DFT-r2SCAN gives Al2Sc2Ge2C (I4/mmm) an ε″ (interband, 0.5 eV) of 18, an ε″ (interband, 0.75 eV) of 22, an ε″ (interband, 1 eV) of 23, an ε″ (interband, 1.25 eV) of 22, an ε″ (interband, 1.5 eV) of 23 and an ε″ (interband, 2 eV) of 25.
DFT-r2SCAN gives Ir3SrB2 (P6/mmm) a mean Bader effective charge QB of Sr of 1.35 e, a mean Bader effective charge QB of Ir of -0.48 e and a mean Bader effective charge QB of B of 0.05 e.
DFT-r2SCAN predicts that ZnNi4Nb (F-43m) has a magnetic polarization J of 0.073 T and a degree of spin polarisation at the Fermi energy of 28 %.
DFT-r2SCAN gives In3Zr2Y4N3 (C2/c) a number of electrons in occupied 4d states per Y atom of 1.8, a mean energy of the filled yttrium 4d states measured from the Fermi level of -2.30 eV, a number of electrons in occupied 4d states per Zr atom of 2.6, a mean energy of the filled zirconium 4d states measured from the Fermi level of -2.36 eV, a number of electrons in occupied 5s states per In atom of 1.2 and a mean energy of the filled indium 5s states measured from the Fermi level of -5.25 eV.